DFT results

Task: estimate the r2SCAN result for Zr5CaBa4O15 [Cmmm, orthorhombic].
Answer: mean atomic volume 15 Å3/atom

Task: estimate the r2SCAN+rVV10 result for PuNa3Br7 [Cm, monoclinic].
Answer: mean atomic volume 32 Å3/atom